Calculations on Ag3Cu3Sn2 (Pmm2) with MACE-MPA-0 (machine-learned potential) yield a formation energy of 0.1 eV/atom.
Calculations on InGa3N3As (P3m1) with PET-OMat-S (machine-learned potential) yield an elastic constant C44 of 50.45 GPa, a Poisson's ratio (Hill average) of 0.289, a Vickers hardness (empirical estimate) of 7.958 GPa, a longitudinal speed of sound in a polycrystal of 5.472 km/s, a transverse speed of sound in a polycrystal of 2.981 km/s and an elastic Debye temperature of 397.6 K.
With LDA, we obtain for AgInCuSn (Pm, No. 6) a density of states within about 0.2 eV of the Fermi level of 0.348 states/eV per atom.
With PBE, we obtain for Al6PAs3Sb2 (P3m1, No. 156) (under 4 GPa pressure) a volume of 24 Å³/atom.